DFT results

With r2SCAN+rVV10, we obtain for a 5-atom magnesium cluster supported on monolayer PtSe<sub>2</sub> in the 1T phase (lowest-energy isomer identified, without surface reaction) (remark: this method missed its lab check; rests on an intact structure that is metastable against reacting with the surface; the flat form isn't level) an E<sub>b</sub> = [n E<sub>adatom</sub>/slab − E<sub>cluster</sub>/slab − (n − 1) E<sub>slab</sub>]/n of 0.25 eV, an E<sub>detach</sub> (one atom to an isolated adatom) of 0.36 eV, a formation energy per metal atom (reference: bulk metal) of 0.58 eV, an E<sub>b</sub> = (E<sub>slab</sub> + n E<sub>atom</sub> − E<sub>cluster</sub>/slab)/n of 1.24 eV and a fragmentation energy into adsorbed clusters of 3 and 2 atoms of 0.95 eV.
With HSE06+D3(BJ)//r2SCAN+rVV10, we obtain for Mn_6 on hydroxylated monoclinic HfO<sub>2</sub>(-111), terminal OH density 2.3 nm⁻², bridging OH density 2.3 nm⁻² (lowest-energy isomer identified, without surface reaction) (remark: the same calculation in r2SCAN+rVV10 missed its lab check; rests on an intact structure that is metastable against reacting with the surface) an E<sub>b</sub> = [n E<sub>adatom</sub>/slab − E<sub>cluster</sub>/slab − (n − 1) E<sub>slab</sub>]/n of 0.64 eV, an E<sub>b</sub> = (E<sub>slab</sub> + n E<sub>atom</sub> − E<sub>cluster</sub>/slab)/n of 1.63 eV and a fragmentation energy into adsorbed clusters of 4 and 2 atoms of 0.53 eV.
Calculations on a 5-atom Mg cluster on bare tetragonal W2N(001), of the β-Mo2N type (lowest form found, unreacted with the surface) with r2SCAN+rVV10 (remark: this method missed its lab check; a larger cell may hold a lower, longer shape; the program warned about an electronic state; the slab's magnetism may be an artefact; the surface is metastable, as it has a lower form) yield an E<sub>b</sub> = [n E<sub>adatom</sub>/slab − E<sub>cluster</sub>/slab − (n − 1) E<sub>slab</sub>]/n of 0.31 eV, an E<sub>detach</sub> (one atom to an isolated adatom) of 0.24 eV, a formation energy per metal atom (reference: bulk metal) of -0.70 eV, an E<sub>b</sub> = (E<sub>slab</sub> + n E<sub>atom</sub> − E<sub>cluster</sub>/slab)/n of 2.52 eV and a fragmentation energy into adsorbed clusters of 3 and 2 atoms of 0.67 eV.
With r2SCAN+rVV10, we obtain for an adsorbed iridium cluster of 4 atoms on clean monoclinic WO<sub>3</sub>(001) (lowest-energy isomer identified, without surface reaction) (remark: this method missed its lab check; an atom lies within the surface) an E<sub>b</sub> = [n E<sub>adatom</sub>/slab − E<sub>cluster</sub>/slab − (n − 1) E<sub>slab</sub>]/n of 1.20 eV and an E<sub>detach</sub> (one atom to an isolated adatom) of 2.60 eV.
With DFT (PBEsol), we obtain for Rh_4/SiO<sub>2</sub>(101) (α-cristobalite, 4.9 NH<sub>2</sub> nm⁻²) (lowest-energy isomer identified, without surface reaction) (remark: the same calculation in r2SCAN+rVV10 missed its lab check; may include a change of the surface itself; rests on an intact structure that is metastable against reacting with the surface; the surface is metastable, as it has a lower form; the flat form isn't level) an E<sub>b</sub> = [n E<sub>adatom</sub>/slab − E<sub>cluster</sub>/slab − (n − 1) E<sub>slab</sub>]/n of 0.83 eV, an E<sub>detach</sub> (one atom to an isolated adatom) of 1.69 eV, a formation energy per metal atom (reference: bulk metal) of 2.86 eV, an E<sub>b</sub> = (E<sub>slab</sub> + n E<sub>atom</sub> − E<sub>cluster</sub>/slab)/n of 3.82 eV and a fragmentation energy into adsorbed clusters of 2 and 2 atoms of -0.12 eV.
With DFT (PBEsol), we obtain for a 4-atom Sb cluster on bare WC(0001), ending in W (lowest form found, unreacted with the surface) (remark: the same calculation in r2SCAN+rVV10 missed its lab check; a larger cell may hold a lower, longer shape) an E<sub>b</sub> = [n E<sub>adatom</sub>/slab − E<sub>cluster</sub>/slab − (n − 1) E<sub>slab</sub>]/n of 0.10 eV, an E<sub>detach</sub> (one atom to an isolated adatom) of 0.11 eV, an E<sub>b</sub> = (E<sub>slab</sub> + n E<sub>atom</sub> − E<sub>cluster</sub>/slab)/n of 4.91 eV and a fragmentation energy into adsorbed clusters of 2 and 2 atoms of 0.28 eV.
Calculations on Au 5-atom cluster supported on TiN(111) with a complete F layer occupying the next layer of N sites (lowest-energy isomer identified, without surface reaction) with r2SCAN+rVV10 (remark: this method missed its lab check; the intact adatom is only metastable; a larger cell may hold a lower, longer shape; an idealized termination) yield an E<sub>b</sub> = [n E<sub>adatom</sub>/slab − E<sub>cluster</sub>/slab − (n − 1) E<sub>slab</sub>]/n of 1.57 eV.
Calculations on an adsorbed cobalt cluster of 6 atoms on clean monoclinic ZrO<sub>2</sub>(-111) (lowest-energy isomer identified, without surface reaction) with r2SCAN+rVV10 (remark: this method missed its lab check; rests on an intact structure that is metastable against reacting with the surface) yield an E<sub>b</sub> = [n E<sub>adatom</sub>/slab − E<sub>cluster</sub>/slab − (n − 1) E<sub>slab</sub>]/n of 1.24 eV and an E<sub>detach</sub> (one atom to an isolated adatom) of 1.83 eV.
Calculations on a 4-atom palladium cluster supported on monolayer HfS<sub>2</sub> in the 1T phase (lowest-energy isomer identified, without surface reaction) with r2SCAN+rVV10 (remark: this method missed its lab check) yield an E<sub>b</sub> = [n E<sub>adatom</sub>/slab − E<sub>cluster</sub>/slab − (n − 1) E<sub>slab</sub>]/n of -0.26 eV, an E<sub>detach</sub> (one atom to an isolated adatom) of -0.49 eV and an E<sub>b</sub> = (E<sub>slab</sub> + n E<sub>atom</sub> − E<sub>cluster</sub>/slab)/n of 3.41 eV.
Calculations on Pt_3 supported on β-Si<sub>3</sub>N<sub>4</sub> (10-10) with 4.5 NH<sub>2</sub> per nm² and 4.5 NH per nm² (lowest-energy isomer identified, without surface reaction) with rev-vdW-DF2 (remark: the same calculation in r2SCAN+rVV10 missed its lab check; an atom lies within the surface; may include a change of the surface itself) yield an E<sub>b</sub> = [n E<sub>adatom</sub>/slab − E<sub>cluster</sub>/slab − (n − 1) E<sub>slab</sub>]/n of 1.18 eV and an E<sub>detach</sub> (one atom to an isolated adatom) of 2.44 eV.
With DFT (PBEsol), we obtain for Mo_3 on clean GaN(10-10) (lowest-energy isomer identified, without surface reaction) (remark: the same calculation in r2SCAN+rVV10 missed its lab check; the intact adatom is only metastable; rests on an intact structure that is metastable against reacting with the surface) an E<sub>b</sub> = [n E<sub>adatom</sub>/slab − E<sub>cluster</sub>/slab − (n − 1) E<sub>slab</sub>]/n of 1.30 eV and an E<sub>detach</sub> (one atom to an isolated adatom) of 1.48 eV.
With RPBE, we obtain for a 2-atom Ru cluster on Ru(0001), with a full layer of H in fcc hollows (most stable structure found, including reactions with the surface) (remark: the same calculation in r2SCAN+rVV10 missed its lab check; it reacts with the surface, and a lower structure may well be missing) an E<sub>b</sub> = [n E<sub>adatom</sub>/slab − E<sub>cluster</sub>/slab − (n − 1) E<sub>slab</sub>]/n of 0.68 eV.
Calculations on a 3-atom Zn cluster on Ir(111) (lowest form found, unreacted with the surface) with RPBE (remark: the same calculation in r2SCAN+rVV10 missed its lab check) yield an E<sub>b</sub> = [n E<sub>adatom</sub>/slab − E<sub>cluster</sub>/slab − (n − 1) E<sub>slab</sub>]/n of 0.06 eV, an E<sub>detach</sub> (one atom to an isolated adatom) of 0.21 eV, a formation energy per metal atom (reference: bulk metal) of -0.50 eV and an E<sub>b</sub> = (E<sub>slab</sub> + n E<sub>atom</sub> − E<sub>cluster</sub>/slab)/n of 1.24 eV.
Calculations on Sb_2 on clean ZrN(100) (lowest-energy isomer identified, without surface reaction) with r2SCAN+rVV10 (remark: this method missed its lab check) yield an E<sub>b</sub> = [n E<sub>adatom</sub>/slab − E<sub>cluster</sub>/slab − (n − 1) E<sub>slab</sub>]/n of -0.24 eV, an E<sub>detach</sub> (one atom to an isolated adatom) of -0.47 eV and an E<sub>b</sub> = (E<sub>slab</sub> + n E<sub>atom</sub> − E<sub>cluster</sub>/slab)/n of 3.25 eV.
Calculations on Mn_6 on clean TiC(100) (lowest-energy isomer identified, without surface reaction) with r2SCAN+rVV10 (remark: this method missed its lab check) yield an E<sub>b</sub> = [n E<sub>adatom</sub>/slab − E<sub>cluster</sub>/slab − (n − 1) E<sub>slab</sub>]/n of 0.93 eV, an E<sub>detach</sub> (one atom to an isolated adatom) of 1.05 eV, an E<sub>b</sub> = (E<sub>slab</sub> + n E<sub>atom</sub> − E<sub>cluster</sub>/slab)/n of 2.91 eV, a fragmentation energy into adsorbed clusters of 4 and 2 atoms of 1.40 eV and a fragmentation energy into adsorbed clusters of 3 and 3 atoms of 1.58 eV.
Calculations on a 6-atom Sn cluster on monolayer WS2 (lowest form found, unreacted with the surface) with rev-vdW-DF2 (remark: the same calculation in r2SCAN+rVV10 missed its lab check) yield an E<sub>b</sub> = [n E<sub>adatom</sub>/slab − E<sub>cluster</sub>/slab − (n − 1) E<sub>slab</sub>]/n of 1.73 eV, an E<sub>detach</sub> (one atom to an isolated adatom) of 2.41 eV, a fragmentation energy into adsorbed clusters of 4 and 2 atoms of 2.73 eV and a fragmentation energy into adsorbed clusters of 3 and 3 atoms of 3.23 eV.